Simulation summary

HISS run on Co4Nb3Ta [I4mm] finished: calculated band-gap energy = 0.00 eV
DFT-HSE06 run on Ti2LiNaS4 [P2/m], superlattice, 1/1 stacking finished: electronic density of states near the Fermi level (within about 0.4 eV) = 0.397 states/eV per atom
DFT-PBEsol run on Ru2SiGe [R-3m], superlattice, 4/4 stacking finished: electronic density of states near the Fermi level (within about 0.4 eV) = 0.209 states/eV per atom
SevenNet-0 (machine-learned potential) run on Ti4Ga2GeC [P-6m2], 2 + 2 superlattice finished: ΔE_f = -0.65 eV atom⁻¹